When La12NiBi6Se5 (space group C2/m, no. 12) is calculated with r2SCAN (remark: the magnetic order is undecided), the largest local moment is 0.19 μ_B, the saturation magnetisation μ_0M_s is 0.00 T, the magnitude of the spin polarization at the Fermi level is 0.00 % and the ferromagnetic stabilization energy relative to the lowest competing magnetic order is -1 meV per magnetic atom. We ran r2SCAN+U on CaNdNiTaO6 (space group Pc, no. 7) (remark: 4f moments left out) and found that its largest local moment is 1.71 μ_B, its saturation magnetisation μ_0M_s is 0.00 T and its ferromagnetic stabilization energy relative to the lowest competing magnetic order is -6 meV per magnetic atom.